Simulation summary

Task: estimate the r2SCAN meta-GGA result for the V_Zr–H complex in ZrC (space group Fm3̄m, no. 225) (H coordinated to 5 Zr, host C in off-lattice positions) (remark: rough, from a coarse k-mesh).
Answer: defect relaxation volume 2.8 Å3

Task: estimate the transition-state theory on r2SCAN-D4//PBE0-D3(BJ) result for the gas-phase reaction SiH3(CH2SiMe3) → SiH2 + SiMe4 (remark: not checked against measurements).
Answer: log10[k∞(200 °C)/s⁻¹] -17.0, log10[k∞(300 °C)/s⁻¹] -11.7 and log10[k∞(400 °C)/s⁻¹] -7.9